Simulation summary

With r2SCAN, we obtain for intermetallic PdPt₃Zn₇ [Cmcm] an unscreened plasma energy of the conduction electrons of 5.03 eV, a minimum principal-axis bare plasma energy ħω_p,min of 4.73 eV, an energy of the lowest plasmon mode of 12.19 eV, a −ε1/ε2 at 633 nm of 0.60, an αs (opaque sample) of 34 % and a visible transmittance T_vis at a film thickness of 10 nm of 36 %.
With r2SCAN+rVV10, we obtain for palladium telluride (Pd₂Te₃) [R-3c] an unscreened plasma energy of the conduction electrons of 3.89 eV, a minimum principal-axis bare plasma energy ħω_p,min of 3.75 eV, an energy of the lowest plasmon mode of 17.18 eV, a −ε1/ε2 at 633 nm of 0.20, an αs (opaque sample) of 34 % and a visible transmittance T_vis at a film thickness of 10 nm of 21 %.
With r2SCAN, we obtain for intermetallic Sc₂VNi₉ [P4/mmm] an unscreened plasma energy of the conduction electrons of 2.66 eV, an energy of the lowest plasmon mode of 11.05 eV, an αs (opaque sample) of 37 %, a visible transmittance T_vis at a film thickness of 10 nm of 10 %, a hyperbolic bandwidth of 0.00 eV and a mean imaginary part of the interband dielectric function from 800 to 2500 nm of 41.
Calculations on calcium nickel silver antimonide (Ca₂Ni₃AgSb₄) [P-4m2] with r2SCAN yield an unscreened plasma energy of the conduction electrons of 3.85 eV, a minimum principal-axis bare plasma energy ħω_p,min of 3.22 eV, an energy of the lowest plasmon mode of 14.35 eV, a −ε1/ε2 at 633 nm of 0.15, an αs (opaque sample) of 45 % and a visible transmittance T_vis at a film thickness of 10 nm of 49 %.
With r2SCAN, we obtain for Mg2ZnIn2 [Amm2] an unscreened plasma energy of the conduction electrons of 8.75 eV, a minimum principal-axis bare plasma energy ħω_p,min of 7.87 eV, an energy of the lowest plasmon mode of 11.52 eV, a −ε1/ε2 at 633 nm of 1.1, an αs (opaque sample) of 15 % and a visible transmittance T_vis at a film thickness of 10 nm of 14 %.
Calculations on intermetallic CrFe₂Ir [I4/mmm] with r2SCAN yield an unscreened plasma energy of the conduction electrons of 5.05 eV, a minimum principal-axis bare plasma energy ħω_p,min of 4.96 eV, an energy of the lowest plasmon mode of 20.80 eV, an αs (opaque sample) of 40 %, a visible transmittance T_vis at a film thickness of 10 nm of 15 % and a hyperbolic bandwidth of 0.00 eV.
Calculations on intermetallic Ag₄Au₂In [C2/m] with r2SCAN yield an unscreened plasma energy of the conduction electrons of 7.24 eV, a minimum principal-axis bare plasma energy ħω_p,min of 5.54 eV, a −ε1/ε2 at 633 nm of 1.1, an αs (opaque sample) of 23 %, a visible transmittance T_vis at a film thickness of 10 nm of 36 % and a hyperbolic bandwidth of 0.00 eV.
Calculations on lanthanum yttrium bismuth telluride (LaYBiTe) [R3m] with r2SCAN+rVV10 yield an unscreened plasma energy of the conduction electrons of 4.00 eV, a minimum principal-axis bare plasma energy ħω_p,min of 3.88 eV, an energy of the lowest plasmon mode of 1.20 eV, a width Δ(ħω) of the transparency band above the plasmon of 0.10 eV, an αs (opaque sample) of 61 % and a visible transmittance T_vis at a film thickness of 10 nm of 47 %.
With r2SCAN, we obtain for lanthanum copper silicide (LaCuSi) [P6₃/mmc] an unscreened plasma energy of the conduction electrons of 2.38 eV, a minimum principal-axis bare plasma energy ħω_p,min of 1.40 eV, an energy of the lowest plasmon mode of 13.39 eV, an αs (opaque sample) of 52 %, a visible transmittance T_vis at a film thickness of 10 nm of 37 % and a hyperbolic bandwidth of 0.00 eV.
Calculations on ordered W₀.₈Mo₀.₂ [I4/m] with r2SCAN yield an unscreened plasma energy of the conduction electrons of 7.34 eV, an energy of the lowest plasmon mode of 10.47 eV, an αs (opaque sample) of 38 %, a visible transmittance T_vis at a film thickness of 10 nm of 16 %, a hyperbolic bandwidth of 0.00 eV and a mean imaginary part of the interband dielectric function from 800 to 2500 nm of 21.
With r2SCAN, we obtain for scandium sulfide (Sc₃S) [Cmcm] an unscreened plasma energy of the conduction electrons of 2.25 eV, a minimum principal-axis bare plasma energy ħω_p,min of 0.79 eV, an energy of the lowest plasmon mode of 11.59 eV, an αs (opaque sample) of 51 %, a visible transmittance T_vis at a film thickness of 10 nm of 33 % and a hyperbolic bandwidth of 0.06 eV.
Calculations on intermetallic Zr₂MoAl [P4/mmm] with r2SCAN yield an unscreened plasma energy of the conduction electrons of 4.15 eV, a minimum principal-axis bare plasma energy ħω_p,min of 3.22 eV, an energy of the lowest plasmon mode of 17.93 eV, an αs (opaque sample) of 44 %, a visible transmittance T_vis at a film thickness of 10 nm of 18 % and a hyperbolic bandwidth of 0.00 eV.
With r2SCAN, we obtain for magnesium nickel arsenide (Mg₂Ni₃As) [P6₃/mmc] an unscreened plasma energy of the conduction electrons of 2.78 eV, a minimum principal-axis bare plasma energy ħω_p,min of 2.28 eV, an energy of the lowest plasmon mode of 17.02 eV, a −ε1/ε2 at 633 nm of 0.03, an αs (opaque sample) of 43 % and a visible transmittance T_vis at a film thickness of 10 nm of 26 %.
Calculations on yttrium rhodium iridium germanide (YRhIrGe₂) [P4/nmm] with r2SCAN yield an unscreened plasma energy of the conduction electrons of 4.18 eV, a minimum principal-axis bare plasma energy ħω_p,min of 2.82 eV, an energy of the lowest plasmon mode of 18.58 eV, a −ε1/ε2 at 633 nm of 0.05, an αs (opaque sample) of 44 % and a visible transmittance T_vis at a film thickness of 10 nm of 31 %.
Calculations on C15 Ni₂Pr with r2SCAN yield an unscreened plasma energy of the conduction electrons of 3.36 eV, an energy of the lowest plasmon mode of 12.60 eV, an αs (opaque sample) of 37 %, a visible transmittance T_vis at a film thickness of 10 nm of 15 % and a mean imaginary part of the interband dielectric function from 800 to 2500 nm of 54.
With r2SCAN, we obtain for V4Cr3Co [Pmmm] an unscreened plasma energy of the conduction electrons of 4.37 eV, a minimum principal-axis bare plasma energy ħω_p,min of 4.20 eV, an energy of the lowest plasmon mode of 10.56 eV, an αs (opaque sample) of 40 %, a visible transmittance T_vis at a film thickness of 10 nm of 14 % and a hyperbolic bandwidth of 0.00 eV.